First-principles data

With RPBE//r2SCAN+rVV10, we obtain for the etch step (*N)SiF3 + HF(g) + H2O(g) → *NH + H2O(g) + SiF4(g) (HF breaking the last Si-N back bond, with H2O as the proton's relay; once the site has reacted with 2 HF) on β-Si3N4(0001) with 6.0 OH and 6.0 NH per nm² (1.50 nm² cell) (remark: not checked against measurements; the surface is metastable, as it has a lower form) an E_coads (both molecules before reaction, negative when bound) of -0.52 eV, a ΔE_rxn with reactants and products at infinite separation of -1.26 eV, an adsorbed product complex energy with respect to the isolated reactants of -1.26 eV and an energy required to desorb both gaseous products of -0.01 eV.

Calculations on the etch step (*O)3SiCl + HCl(g) + H2O(g) → (*O)2SiCl2 + *OH + H2O(g) (HCl breaking the Si-O back bond, with H2O as the proton's relay) on a-SiO₂ with 4.1 surface OH sites per nm² (reaction site: Si, initial bonds to O: 1.60, 1.62 and 1.64 Å, to Cl: 2.04 Å, bond broken: 1.64 Å, cell area: 1.45 nm²) with HSE06-D3(BJ)//r2SCAN+rVV10 with a ωB97M-V cluster correction (remark: not checked against measurements; one patch of a glass that a learned potential made; one site of one small amorphous model; the reference surface relaxed to a lower form; the surface is metastable, as it has a lower form) yield an E_coads (both molecules before reaction, negative when bound) of -0.94 eV, a ΔE_rxn with reactants and products at infinite separation of -0.84 eV, an adsorbed product complex energy with respect to the isolated reactants of -1.58 eV and a desorption energy E_des of the volatile product of 0.74 eV.

With r2SCAN+rVV10, we obtain for the etch step (*Si)2(*SiH)Si(OH) + H2O(g) + NH3(g) → (*Si)2Si(OH)2 + *SiH2 + NH3(g) (H2O breaking the Si-Si dimer bond, with NH3 as the proton's relay) on Si(100)-(2×1):H with one H on each dimer atom (1.18 nm² slab cell) (remark: not checked against measurements) an E_coads of both molecules before reaction (negative if bound) of -0.96 eV, a ΔE (separated reactants → separated products) of -1.12 eV, a final-state energy before desorption, relative to the separated reactants of -1.70 eV and a ΔE_des of the gaseous product of 0.58 eV.